With r2SCAN+rVV10 on rescaled rev-vdW-DF2 geometries, we obtain for Ag_Al in CuAl₂(001) (θ phase, Al termination, depth 4.7 Å) (remark: the same calculation in rev-vdW-DF2 missed its lab check on pure metals) an E_sub (Ag replacing Al, solid Ag and Al as references) of 0.52 eV.
With rev-vdW-DF2, we obtain for substitutional Cl at the Ni site 4.2 Å below the Al/Ni-terminated NiAl(110) surface (remark: this method missed its lab check on pure metals) an energy to replace nickel with chlorine, using ferromagnetic solid nickel and gas-phase HCl minus ½ H₂ as reservoirs of 3.99 eV.
Calculations on substitutional Si at the Sc site 2.6 Å below the Al/Sc-terminated Al₃Sc(111) surface with r2SCAN+rVV10 on rescaled rev-vdW-DF2 geometries (remark: the same calculation in rev-vdW-DF2 missed its lab check on pure metals) yield an E_sub (Si replacing Sc, solid Si and Sc as references) of 3.13 eV and a segregation energy E_seg with respect to the same type of site at a depth of 4.9 Å (negative if this site is favoured) of -0.36 eV.
Calculations on F in place of one Si atom 2.8 Å below the Si/Ti-terminated C54-TiSi2(131) surface (axes a < b < c) with rev-vdW-DF2 (remark: this method missed its lab check on pure metals) yield a F-for-Si substitutional energy with μ(F) = E(HF, gas) − ½E(H₂, gas) and μ(Si) = E(solid Si) per atom of 1.78 eV and a segregation energy E_seg with respect to the same type of site at a depth of 4.6 Å (negative if this site is favoured) of -0.12 eV.
With RPBE on rescaled rev-vdW-DF2 geometries, we obtain for Si in place of one Mo atom 1.4 Å below the Mo(100) surface (remark: the same calculation in rev-vdW-DF2 missed its lab check on pure metals) an E_sub (Si replacing Mo, solid Si and Mo as references) of -0.20 eV and a segregation energy E_seg with respect to the same type of site at a depth of 4.6 Å (negative if this site is favoured) of -0.13 eV.
With r²SCAN, we obtain for substitutional Si on the Ta site in amorphous TaC (sample mean, one value per site) (remark: not checked against measurements; a learned potential made the glass) a substitution energy relative to bulk Si and bulk Ta of 2.76 eV.
Calculations on substitutional As at a site 2.2 Å below the W(110) surface with r2SCAN+rVV10 on rescaled rev-vdW-DF2 geometries (remark: the same calculation in rev-vdW-DF2 missed its lab check on pure metals) yield a substitutional incorporation energy (As source: gaseous AsH₃ minus 3/2 H₂, W sink: crystalline W) of 1.38 eV and a segregation energy E_seg with respect to the same type of site at a depth of 4.4 Å (negative if this site is favoured) of 0.20 eV.
Calculations on substitutional In at a site 4.0 Å below the Rh(110) surface with BEEF-vdW on rescaled rev-vdW-DF2 geometries (remark: the same calculation in rev-vdW-DF2 missed its lab check on pure metals) yield a substitutional incorporation energy (In source: gaseous InH₃ minus 3/2 H₂, Rh sink: crystalline Rh) of -2.40 eV and a segregation energy E_seg with respect to the same type of site at a depth of 5.2 Å (negative if this site is favoured) of -0.08 eV.
Calculations on substitutional Br at the Ni site 3.8 Å below the Si-terminated NiSi₂(111) surface (Br displaced from the lattice site after relaxation) with rev-vdW-DF2 (remark: this method missed its lab check on pure metals) yield an energy to replace nickel with bromine, using ferromagnetic solid nickel and gas-phase HBr minus ½ H₂ as reservoirs of 5.85 eV.
Calculations on the Si-terminated NbSi₂(101̄2) surface with one Si atom at 0.4 Å depth replaced by Cu with BEEF-vdW on rescaled rev-vdW-DF2 geometries (remark: the same calculation in rev-vdW-DF2 missed its lab check on pure metals) yield an E_sub (Cu replacing Si, solid Cu and Si as references) of 1.18 eV and a segregation energy E_seg with respect to the same type of site at a depth of 4.1 Å (negative if this site is favoured) of -0.37 eV.
With PBEsol on r2SCAN geometries, we obtain for substitutional Au on the W site in amorphous W₂N (sample mean, one value per site) (remark: not checked against measurements; a learned potential made the glass) a substitution energy relative to bulk Au and bulk W of 0.65 eV.
Calculations on Ti in place of one Al atom in the top plane of the Al/Rh-terminated RhAl(110) surface with RPBE on rescaled rev-vdW-DF2 geometries (remark: the same calculation in rev-vdW-DF2 missed its lab check on pure metals) yield an E_sub (Ti replacing Al, solid Ti and Al as references) of 0.47 eV and a segregation energy E_seg with respect to the same type of site at a depth of 4.3 Å (negative if this site is favoured) of 0.10 eV.
Calculations on ruthenium replacing one host atom in the outermost plane of the iridium (111) surface with RPBE on rescaled rev-vdW-DF2 geometries (remark: the same calculation in rev-vdW-DF2 missed its lab check on pure metals) yield an E_sub (Ru replacing Ir, solid Ru and Ir as references) of 0.10 eV and a segregation energy E_seg with respect to the same type of site at a depth of 4.4 Å (negative if this site is favoured) of 0.27 eV.
Calculations on the N_Al defect 2.7 Å beneath the Al-terminated (110) surface of γ-TiAl (orientation in four-atom-cell notation, N does not stay on the site upon relaxation) with r2SCAN+rVV10 on rescaled rev-vdW-DF2 geometries (remark: the same calculation in rev-vdW-DF2 missed its lab check on pure metals; the slab may have a lower magnetic state; metastable, as a structure with a displaced host atom lies lower) yield a substitutional incorporation energy (N source: gaseous NH₃ minus 3/2 H₂, Al sink: crystalline Al) of 0.84 eV and a segregation energy E_seg with respect to the same type of site at a depth of 5.5 Å (negative if this site is favoured) of -0.13 eV.
Calculations on substitutional Pt at a lattice site 3.9 Å below the stepped Ru(101̄5) surface with RPBE on rescaled rev-vdW-DF2 geometries (remark: the same calculation in rev-vdW-DF2 missed its lab check on pure metals) yield an E_sub (Pt replacing Ru, solid Pt and Ru as references) of -0.01 eV.
With BEEF-vdW on rescaled rev-vdW-DF2 geometries, we obtain for substitutional Ni at the Ta site 4.2 Å below the Si-terminated TaSi₂(101̄2) surface (remark: the same calculation in rev-vdW-DF2 missed its lab check on pure metals) a substitutional defect formation energy E_f (μ_Ni from ferromagnetic bulk Ni, μ_Ta from bulk Ta) of 2.36 eV.
Calculations on substitutional I at the Si site 0.4 Å below the Sc-terminated ScSi(010) surface (axes c < a < b, I relaxes off the site) with rev-vdW-DF2 (remark: this method missed its lab check on pure metals; run without spin, though it may be magnetic) yield an I-for-Si substitutional energy with μ(I) = E(HI, gas) − ½E(H₂, gas) and μ(Si) = E(solid Si) per atom of -1.59 eV and a segregation energy E_seg with respect to the same type of site at a depth of 5.4 Å (negative if this site is favoured) of -3.50 eV.
Calculations on O in place of one Si atom 4.2 Å below the Si-terminated MnP-type RhSi(011) surface (axes b < a < c, O relaxes off the site) with r2SCAN+rVV10 on rescaled rev-vdW-DF2 geometries (remark: the same calculation in rev-vdW-DF2 missed its lab check on pure metals) yield an incorporation energy of O in place of Si (vs. gaseous H₂O less H₂ for O, crystalline Si for the removed atom) of 3.94 eV.
Calculations on fluorine replacing one silicon atom in the topmost atomic plane of the nickel/silicon-terminated (010) surface of NiSi (F relaxes to an off-site position, axes chosen so that b < a < c) with rev-vdW-DF2 (remark: this method missed its lab check on pure metals; metastable, as the impurity lies lower away from the site) yield a F-for-Si substitutional energy with μ(F) = E(HF, gas) − ½E(H₂, gas) and μ(Si) = E(solid Si) per atom of 0.34 eV and a segregation energy E_seg with respect to the same type of site at a depth of 5.0 Å (negative if this site is favoured) of -2.37 eV.
With r2SCAN+rVV10 on rescaled rev-vdW-DF2 geometries, we obtain for the B_Co defect 4.3 Å beneath the Co/Si-terminated (100) surface of CoSi (B displaced from the lattice site after relaxation) (remark: the same calculation in rev-vdW-DF2 missed its lab check on pure metals; the slab may have a lower magnetic state; the clean slab may be magnetic) an E_f(B_Co) vs. BH₃(g) − 3/2 H₂(g) and FM solid Co of 2.41 eV.
With r2SCAN+rVV10 on rescaled rev-vdW-DF2 geometries, we obtain for the Si-terminated IrSi(011) surface with one Si atom at 4.5 Å depth replaced by O (lattice constants ordered b < a < c) (remark: the same calculation in rev-vdW-DF2 missed its lab check on pure metals) an incorporation energy of O in place of Si (vs. gaseous H₂O less H₂ for O, crystalline Si for the removed atom) of 5.02 eV.
Calculations on As in place of one Cu atom in the top plane of the Cu(111) surface with r2SCAN+rVV10 on rescaled rev-vdW-DF2 geometries (remark: the same calculation in rev-vdW-DF2 missed its lab check on pure metals) yield a substitutional incorporation energy (As source: gaseous AsH₃ minus 3/2 H₂, Cu sink: crystalline Cu) of -1.67 eV and a segregation energy E_seg with respect to the same type of site at a depth of 4.1 Å (negative if this site is favoured) of -1.31 eV.
With rev-vdW-DF2, we obtain for substitutional Al at the Ti site 0.8 Å below the Si/Ti-terminated TiSi(210) surface (axes b < c < a) (remark: this method missed its lab check on pure metals) an E_sub (Al replacing Ti, solid Al and Ti as references) of 1.71 eV and a segregation energy E_seg with respect to the same type of site at a depth of 5.1 Å (negative if this site is favoured) of -0.99 eV.
With rev-vdW-DF2, we obtain for Ta in place of one Zr atom 4.3 Å below the Si-terminated ZrSi2(021) surface (axes c < a < b) (remark: this method missed its lab check on pure metals) an E_sub (Ta replacing Zr, solid Ta and Zr as references) of 1.08 eV and a segregation energy E_seg with respect to the same type of site at a depth of 4.6 Å (negative if this site is favoured) of -0.02 eV.
With rev-vdW-DF2, we obtain for Ni-terminated δ-Ni₂Si(100) with Ga substituted for one Si atom 0.6 Å below the surface (lattice constants ordered b < a < c) (remark: this method missed its lab check on pure metals; the clean slab may be magnetic) a substitutional incorporation energy (Ga source: gaseous GaH₃ minus 3/2 H₂, Si sink: crystalline Si) of -1.02 eV.
With r2SCAN+rVV10 on rescaled rev-vdW-DF2 geometries, we obtain for the Al-terminated RuAl(100) slab with one W atom substituted for Al in its uppermost atomic plane (remark: the same calculation in rev-vdW-DF2 missed its lab check on pure metals) an E_sub (W replacing Al, solid W and Al as references) of 2.64 eV and a segregation energy E_seg with respect to the same type of site at a depth of 5.8 Å (negative if this site is favoured) of 2.38 eV.
Calculations on substitutional Ru on the Ta site in amorphous Ta₄₀W₃₅Si₂₅ (sample mean, one value per site) with r²SCAN (remark: not checked against measurements; a learned potential made the glass; only 2 sites gave a value) yield a substitution energy relative to bulk Ru and bulk Ta of 0.04 eV.
With RPBE on rescaled rev-vdW-DF2 geometries, we obtain for the Si-terminated CoSi₂(111) surface with one Si atom at 6.1 Å depth replaced by Sc (remark: the same calculation in rev-vdW-DF2 missed its lab check on pure metals; the thin clean slab is slightly more stable with its upper planes slid) an E_sub (Sc replacing Si, solid Sc and Si as references) of 0.42 eV.
With rev-vdW-DF2, we obtain for Cl_Mo in MoSi₂(101̄1) (hexagonal, Si termination, site depth 2.4 Å) (Cl displaced from the lattice site after relaxation) (remark: this method missed its lab check on pure metals; metastable, as a structure with a displaced host atom lies over 1 eV lower) a Cl-for-Mo substitutional energy with μ(Cl) = E(HCl, gas) − ½E(H₂, gas) and μ(Mo) = E(solid Mo) per atom of 5.25 eV.
With BEEF-vdW on rescaled rev-vdW-DF2 geometries, we obtain for Cl in place of one Si atom in the top plane of the Si-terminated PtSi(011) surface (axes b < a < c, Cl relaxes off the site) (remark: the same calculation in rev-vdW-DF2 missed its lab check on pure metals; metastable, as the impurity lies lower away from the site) a Cl-for-Si substitutional energy with μ(Cl) = E(HCl, gas) − ½E(H₂, gas) and μ(Si) = E(solid Si) per atom of -0.12 eV and a segregation energy E_seg with respect to the same type of site at a depth of 5.1 Å (negative if this site is favoured) of -3.11 eV.
With r2SCAN+rVV10 on rescaled rev-vdW-DF2 geometries, we obtain for substitutional Co at a site 2.2 Å below the Ta(110) surface (remark: the same calculation in rev-vdW-DF2 missed its lab check on pure metals; its moment differs between functionals, so its structure may too) a substitutional defect formation energy E_f (μ_Co from ferromagnetic bulk Co, μ_Ta from bulk Ta) of 0.30 eV.
Calculations on zinc incorporated substitutionally at one lattice site 2.0 Å into ferromagnetic nickel from its (111) surface with BEEF-vdW on rescaled rev-vdW-DF2 geometries (remark: the same calculation in rev-vdW-DF2 missed its lab check on pure metals) yield a substitution energy of Zn for Ni relative to solid Zn and ferromagnetic bulk Ni of -0.45 eV and a segregation energy E_seg with respect to the same type of site at a depth of 4.0 Å (negative if this site is favoured) of -0.07 eV.